Computed values

We ran r2SCAN meta-GGA on Cl at the Σ11 (113)[1-10] symmetric tilt grain boundary in bcc W (1.0 solute atoms per nm²) (remark: this method missed its lab check) and found that its segregation energy at the most stable site, relative to the most stable site in bulk W (negative = bound) is -3.28 eV.